crystal & system & theory & remark & result \\
\hline
ring-to-chain isomerization of adsorbed C6 on Mo(110) & chain-C6: a chain of bare carbon atoms, ring-C6: a ring of bare carbon atoms & harmonic transition-state theory on optB88-vdW//rev-vdW-DF2 & the same calculation in rev-vdW-DF2 missed its lab check on barriers; the saddle has no imaginary mode on a rigid slab; the barrier may be too low, as DFT didn't follow the whole path & log10 of the forward rate constant in s⁻¹ at 200 °C 6.2; log10 of the forward rate constant in s⁻¹ at 300 °C 7.5; log10 of the forward rate constant in s⁻¹ at 400 °C 8.4; log10 kb(300 °C) in s⁻¹, backward reaction -3.5 \\
reaction Ru(Me-amd)2* + O* → Ru(CH3NC(CH3)NCH2)(Me-amd)* + OH* on Ru(10-11) & Me-amd: N,N'-dimethylacetamidinate & harmonic transition-state theory on RPBE//rev-vdW-DF2 & - & log10 of the forward rate constant in s⁻¹ at 200 °C, per site at unit coverages -0.5; log10 of the forward rate constant in s⁻¹ at 300 °C, per site at unit coverages 1.8; log10 of the forward rate constant in s⁻¹ at 400 °C, per site at unit coverages 3.5; log10 of the reverse rate coefficient in s⁻¹ per surface site at 300 °C, for unit coverages of the reacting species 4.7 \\
surface reaction CHCHC_ads → CHC_ads + CH_ads on Rh(111) with an O precoverage of 7.9 × 10¹⁴ atoms/cm² & simulation cell of 1.01 nm² in the surface plane & harmonic transition-state theory on optB88-vdW//rev-vdW-DF2 & the same calculation in rev-vdW-DF2 missed its lab check on clean surfaces' barriers; the layer rearranges into a higher form than its reference, and a lower one may exist; the search may have missed a lower arrangement of the layer & log10 of the forward rate constant in s⁻¹ at 200 °C -1.9; log10 of the forward rate constant in s⁻¹ at 300 °C 0.8; log10 of the forward rate constant in s⁻¹ at 400 °C 2.7; log10 of the reverse rate coefficient in s⁻¹ per surface site at 300 °C, for unit coverages of the reacting species 3.9 \\
H2* dissociation to 2 H* on CH2CHCH2/Ir(111) at a coverage of 1.9 CH2CHCH2/nm² & simulation cell of 1.03 nm² in the surface plane & harmonic transition-state theory on r2SCAN+rVV10//rev-vdW-DF2 & the same calculation in rev-vdW-DF2 missed its lab check on clean surfaces' barriers; the saddle is mainly another motion than the bond's breaking & log10 of the forward rate constant in s⁻¹ at 200 °C 11.1; log10 of the forward rate constant in s⁻¹ at 300 °C 11.2; log10 of the forward rate constant in s⁻¹ at 400 °C 11.3; log10 of the reverse rate coefficient in s⁻¹ per surface site at 300 °C, for unit coverages of the reacting species 4.3; log10 of the reactive sticking probability at 300 °C, assuming no blocking by the layer -1.1 \\